Simulation summary

Crystal  Symmetry  Case  Theory  Formation energy [eV per atom]  experiment
rhombohedral MgCN2 (magnesium carbodiimide)  R-3m  -  DFT-r2SCAN  -0.75  formation enthalpy = -61 kcal/mol (298 K)
monoclinic PmTaBr8  P2/c  -  r2SCAN+rVV10  -1.45  -
orthorhombic BiFe12O19  Ama2  -  r2SCAN+U  -1.63  -
monoclinic NaAgCuAuS2  Cc  -  DFT-HSE06  -0.49  -
monoclinic CaPtGa2O5  P2_1/m  -  DFT-r2SCAN  -1.89  -
triclinic TiSeF8  P-1  -  r2SCAN+rVV10  -2.74  -
monoclinic GeBO3  C2  -  DFT-r2SCAN  -1.99  -
triclinic YSiBO5  P-1  -  DFT-r2SCAN  -3.13  -
tetragonal Be2AlP5  I-4  -  LAK  -0.41  -
trigonal Sr2PtH2I2  P-3m1  -  r2SCAN+rVV10  -1.18  -
rhombohedral W3RhP2  R-3m  -  r2SCAN+rVV10  -0.08  -
Li2InGaSe4  I-4  -  r2SCAN+rVV10  -1.03  -
tetragonal Fe4NiRh  P4/mmm  -  DFT-r2SCAN  -0.10  -
trigonal Zn3AlAs3  P3m1  -  r2SCAN+rVV10  -0.28  -
cubic AcMnGa3  Pm-3m  -  SCAN  -0.44  -
cubic Cr3Pd  Pm-3n  -  DFT-r2SCAN  0.09  -
trigonal CaPd5C3  P3  -  DFT-r2SCAN  -0.18  -
orthorhombic CuAuCrO5  Pbcm  -  r2SCAN+U  -1.05  -
orthorhombic Ba2CoCu2N2  Cmce  -  DFT-PBEsol  -0.28  -
tetragonal Tl2MoO6  I4_1/a  -  DFT-r2SCAN  -1.33  -
AlSi6  Cmmm  -  DFT-r2SCAN  0.03  -
monoclinic Zn3InSi  Pm  -  DFT-r2SCAN  0.05  -
VCo4Be20Al5  I-4  -  DFT-r2SCAN  -0.26  -
YMg3AsP2  P63mc  -  DFT-r2SCAN  -1.07  -
rhombohedral PbYO  R-3m  NM calculation  r2SCAN+rVV10  -2.20  -
tetragonal ZrCoNi2P  I-4m2  -  r2SCAN+rVV10  -0.64  -
tetragonal Zn4SbAsI2  I-4  -  DFT-HSE06  -0.38  -
SrCrSnAs2  P4/nmm  -  DFT-r2SCAN  -0.51  -
monoclinic Cu2CoSe3  C2/m  -  r2SCAN+rVV10  -0.14  -
orthorhombic CsAgBr2  Cmcm  -  DFT-r2SCAN  -1.26  -
trigonal Ti3Nb2Sb  P3c1  -  DFT-r2SCAN  -0.29  -
triclinic ZnGa2SiS6  P1  -  r2SCAN+rVV10  -0.83  -